Computed values

Within RPBE, a perfect crystal of CsCl-type IrAl (tension normal to (111) at 0 K, lateral lattice fixed, no shear, smallest cell so no slip is possible, tensile stress positive) is found to have a σ_n at ε = 18% of 29.0 GPa, a σ_n at ε = 21% of 29.8 GPa, a σ_n at ε = 24% of 30.4 GPa, a σ_n at ε = 27% of 30.7 GPa, a σ_n at ε = 30% of 30.7 GPa and a σ_n at ε = 30.75% of 30.7 GPa.
Within LAK on r2SCAN geometries, a Ga atom (neighbours O at 1.81, 1.82 and 1.83 Å; nearest metal Ga at 2.75 Å; 1.76 Å from the defect) at an O vacancy (charge +1; the missing O was bonded to 2 Ga and 1 Zn; nearest metals Ga at 1.8 Å, Ga at 1.8 Å, Zn at 2.7 Å, Ga at 3.5 Å and Zn at 3.5 Å) in amorphous In-Ga-Zn-O (In:Ga:Zn = 2:3:1) (remark: a learned potential made the glass; this form is never the stable one in HSE06) is found to have a spin-up minus spin-down s-electron count in the atomic PAW sphere of 0.034 electrons, an on-site p spin magnetisation within the PAW radius of 0.072 electrons and a spin-up minus spin-down d occupation in the atom's PAW sphere of 0.014 electrons.
polar orthorhombic (Pca21) Hf0.5Zr0.5O2 with Mg on 3.12% of the cation sites and compensating vacancies on 1.56% of the O sites ((111)-oriented film, ε = -2% (biaxial), one Zr16Hf15MgO63 special quasirandom structure, monodomain, x1 along the long cell axis, x3 along P referenced to fluorite) was studied in PBEsol (remark: not checked against measurements), where its elastic stiffness constant C44 equals 83 GPa, its elastic stiffness constant C55 equals 87 GPa and its elastic stiffness constant C66 equals 122 GPa.
An O atom (bonded to 2 In and 2 Zn; 3.27 Å from the defect) at an O vacancy holding one H (charge -1; as H on metal; the missing O was bonded to 3 In and 1 Zn; nearest metals Zn at 1.9 Å, In at 2.2 Å, In at 2.2 Å, In at 2.8 Å and Zn at 3.5 Å) in amorphous In-Ga-Zn oxide (In:Ga:Zn = 2:1:1) was studied in r2SCAN (remark: not checked against measurements; a learned potential made the glass; it may ionize in a larger cell; metals trap two of the electrons, and in HSE06 such forms are almost never as stable as charge +1; without the cell's charged background, about 0.2 eV higher per unit of positive charge; with the core hole its sign may differ), where its initial-state O 1s core-level shift (CLS) from the mean O binding energy in the defect-free film equals -0.12 eV and its ΔE_B(O 1s, initial state) with respect to the same site in the defect-free cell equals 0.04 eV.
An S atom (bonded to H and C) of gaseous tert-butanethiol (tBuSH) (isolated molecule) was studied in HSE06 ΔSCF on r2SCAN+rVV10 geometries, where its vacuum-referenced S 2p3/2 core-level binding energy calibrated against one experimental peak equals 168.78 eV and its S 2p3/2 CLS relative to S coordinated to 2 H in an isolated H2S molecule equals -1.42 eV.
A C atom (bonded to H and 2 C, and to Ru of the surface) of intact adsorbed acetylacetone (enol) on bare RuAl(110) surface (surface coverage 1.00 nm⁻²) was studied in RPBE ΔSCF on r2SCAN+rVV10 geometries (remark: not checked against measurements), where its core-level C 1s binding-energy shift (relative to C bonded to H and 2 C in gaseous Hacac, after adding the adsorbate-free surface's work function) equals -1.17 eV.
Within r2SCAN, an O atom (bonded to 1 In, 1 Ga and 2 Zn; 3.89 Å from the defect) at an O vacancy (charge +2; the missing O was bonded to 1 In, 1 Ga and 1 Zn; nearest metals Zn at 2.1 Å, Ga at 2.7 Å, In at 2.9 Å, Zn at 3.4 Å and Ga at 3.5 Å) in amorphous In-Ga-Zn-O (In:Ga:Zn = 1:2:1) (remark: not checked against measurements; a learned potential made the glass; includes a lasting rearrangement of the glass; without the cell's charged background, about 0.2 eV higher per unit of positive charge; with the core hole its sign may differ) is found to have an initial-state O 1s core-level shift (CLS) from the mean O binding energy in the defect-free film of 0.04 eV and a ΔE_B(O 1s, initial state) with respect to the same site in the defect-free cell of -0.17 eV.
The reaction O-H* + MoO2Cl2 → O-MoO2Cl* + HCl at a full inhibitor layer of butylphosphonic acid (bound by BuPO3H2 + OH* → PC4H10O3* + H2O; 5.4 per nm²), less one molecule per cell, on amorphous Al2O3 surface bearing 7.2 OH groups per nm² (in-plane cell area 1.11 nm²) was studied in optB88-vdW//r2SCAN+rVV10 (remark: not checked against measurements; a higher saddle may lie on the way; one patch of a glass that a learned potential made; the reference layer relaxed to a lower form; the slab has a lower form), where its ΔE_TS (vs. separated reactants) equals -0.24 eV and its activation energy E_a referenced to the adsorbed state equals 0.98 eV.